DFT results

sinoite (Si₂N₂O), oxygen divacancy, charge +1, spin 1/2, about Cs symmetry, nucleus: N with 3 Si at 1.69 to 1.75 Å, 1.69 Å from the atom with the most spin, mean of 2 alike by PBEsol on HSE06 geometries (remark: this charge is never the stable one) → isotropic ¹⁴N hyperfine coupling a 11.1 MHz, axial ¹⁴N hyperfine coupling b (A∥ = a + 2b) 2.77 MHz, quadrupole coupling eQVzz/h of ¹⁴N -1.78 MHz, net spin on the atom (in its Voronoi cell) 0.055 electrons
bare W(110), tetraisopropoxohafnium adsorbed on a full inhibitor layer of butanethiol (bound by BuSH → C4H9* + S* + ½ H2; 2.7 per nm²), less one molecule per cell,, 1.48 nm² cell, gas at 10 Pa by transition-state theory on r2SCAN+rVV10 (remark: not checked against measurements; with estimated vibrations) → log10 of the equilibrium fractional coverage by the intact molecule, ignoring reactions (250 °C) 0.0
gas-phase ion-pair formation e⁻ + Zn(OMe) → Zn⁺ + OCH3⁻ + e⁻ by PBE0-D3(BJ)//ωB97X-D3(BJ) (remark: not checked against measurements) → thermochemical threshold energy at 0 K 9.00 eV
H-terminated InP(001)-(2×2), neutral Si atom on In's site, 1.39 nm² periodic cell with one H atom on every dimer by HSE06-D3(BJ)//r2SCAN+rVV10 (remark: r2SCAN+rVV10 missed its lab check) → segregation energy from the tenth atomic layer to the second atomic layer (negative if favourable) -0.39 eV, segregation energy from the tenth atomic layer to the fourth atomic layer (negative if favourable) -0.57 eV, segregation energy from the tenth atomic layer to the sixth atomic layer (negative if favourable) -0.13 eV
zinc-blende Si₀.₅Ge₀.₅, Ge-site vacancy, an ordered alloy, charge -1, spin 1/2, about Cs symmetry, nucleus: Ge with 4 Si at 2.40 to 2.47 Å, 5.62 Å from the atom with the most spin by DD-PBE0 on HSE06 geometries (remark: a lower, rearranged state exists; the state is in doubt; the ground state is unsure; the isotropic part lacks core polarization) → isotropic ⁷³Ge hyperfine coupling a -22.0 MHz, axial ⁷³Ge hyperfine coupling b (A∥ = a + 2b) -2.69 MHz
4H-SiC, P in an interstitial position, 4H, q = +3, without phonon-carrier scattering, isotropic average by PBEsol (partly with r2SCAN force constants) + T-matrix and Boltzmann transport (remark: the same calculation in r2SCAN missed its lab check on dopants that give free carriers; the defect's scattering is probably a little low; from a small supercell, whose images affect the defect strongly; the force constants are rough) → lattice thermal conductivity at 300 K (1e17 defects/cm³) 425 W/(m K), lattice thermal conductivity at 300 K (1e18 defects/cm³) 419 W/(m K), lattice thermal conductivity at 300 K (1e19 defects/cm³) 374 W/(m K), lattice thermal conductivity at 300 K (1e20 defects/cm³) 237 W/(m K), lattice thermal conductivity at 300 K (1e21 defects/cm³) 107 W/(m K)
gas-phase dissociation ZrCpCl2⁻ → ZrCl2 + Cp⁻ by ωB97M-V//ωB97X-D3(BJ) (remark: not checked against measurements; a ground state's spin is unsure) → dissociation energy at 0 K 3.94 eV
clean (111) facet of Cu, reaction Ru(tmm)(CO)3 → Ru(tmm)(CO)2* + CO* (Ru(tmm)(CO)3 = tricarbonyl(trimethylenemethane)ruthenium) at a full inhibitor layer of iodoethane (bound by EtI → C2H5* + I*; 2.7 per nm²), less one molecule per cell,, in-plane cell area 1.48 nm², pressure of the gas 10 Pa by transition-state theory on optB88-vdW//r2SCAN+rVV10 (remark: not checked against measurements; the inhibitors move aside, over an unknown barrier; the product can fall back, so it assumes a further step that takes 1 s; with estimated vibrations) → log10 of the net rate per site in s⁻¹, ignoring competing reactions (150 °C) -4.2, log10 of the net rate per site in s⁻¹, ignoring competing reactions (250 °C) -5.9, log10 of the net rate per site in s⁻¹, ignoring competing reactions (350 °C) -7.0